We ran r2SCAN on monoclinic CoTa$_2$Si$_2$ (space group C2/m) and found that its partial DOS of Ta 5d states at E$_F$ per eV and Ta atom is 0.39, its partial DOS of Co 3d states at E$_F$ per eV and Co atom is 0.41 and its partial DOS of Si 3p states at E$_F$ per eV and Si atom is 0.052.

We ran r²SCAN+rVV10 shifted to the HSE06 gap on trigonal MgCaBaBr$_6$ (space group P$\bar{3}$1c) and found that its index of refraction at 589 nm for light polarized perpendicular to the c-axis is 1.80 and its c-axis refractive index at 589 nm is 1.79.

We ran r2SCAN on tetragonal Al$_4$Ga$_4$Zn (space group I4/mmm) and found that its real part of the dielectric function at 633 nm is -59 and its imaginary part of the dielectric constant at a wavelength of 633 nm is 22.

When triclinic IrBiBa$_2$O$_6$ (space group P$\bar{1}$) is calculated with r2SCAN, the electron DOS mass m$_{de}$ is 3.1 m₀, the CB effective density of states at 300 K is 1.4e+20 cm⁻³, the E(next same-spin CB) − E(lowest CB) is 0.10 eV, the effective mass of a hole (m*$_h$) is 3.7 m₀, the valence-band density-of-states effective mass is 7.0 m₀ and the N$_V$ (300 K) is 4.6e+20 cm⁻³.

We ran r2SCAN on orthorhombic Mo$_5$V$_6$Nb (space group Cmmm) and found that its V–Mo nearest-neighbor distance is 2.62 Å and its Nb–V nearest-neighbor distance is 2.68 Å.

When cubic Sn$_{12}$MgLa$_4$ (space group Im$\bar{3}$m) is calculated with r2SCAN, the Fermi-level density of states is 0.45 per eV per atom.

When orthorhombic Ga$_3$MgLa (space group Cmcm) is calculated with r2SCAN, the bare Drude plasma energy is 3.75 eV, the lowest principal unscreened plasma frequency is 2.54 eV, the lowest bulk plasmon energy is 13.33 eV, the absorptance averaged over the solar spectrum in the opaque limit is 46 %, the T$_{lum}$ (film thickness 10 nm) is 24 % and the width of the photon-energy range with hyperbolic dispersion is 0.00 eV.

We ran r²SCAN+rVV10 on monoclinic Ti$_5$S$_8$ (space group Cm) and found that its partial DOS of Ti 3d states at E$_F$ per eV and Ti atom is 0.98 and its partial DOS of S 3p states at E$_F$ per eV and S atom is 0.11.

When orthorhombic Zr$_{13}$Hf$_3$ (space group Amm2) is calculated with r2SCAN, the volume is 23.3 Å^3/atom.

We ran r2SCAN on orthorhombic BiSeO$_3$Br (space group P2$_1$2$_1$2$_1$) and found that its 6s orbital population per Bi atom (occupied states) is 1.9, its occupied Bi 6s band center relative to the valence band maximum is -8.32 eV, its 6p orbital population per Bi atom (occupied states) is 1.4, its occupied Bi 6p band center relative to the valence band maximum is -3.37 eV, its 4p orbital population per Se atom (occupied states) is 2.1 and its occupied Se 4p band center relative to the valence band maximum is -4.68 eV.

When Pd3Cu2Au6 (space group P-1) is calculated with r2SCAN, the partial DOS of Pd 4d states at E$_F$ per eV and Pd atom is 0.32, the partial DOS of Cu 3d states at E$_F$ per eV and Cu atom is 0.092 and the partial DOS of Au 5d states at E$_F$ per eV and Au atom is 0.086.

We ran r2SCAN on orthorhombic Al$_5$Ag$_3$ (space group Amm2) and found that its volume is 16.4 Å^3/atom.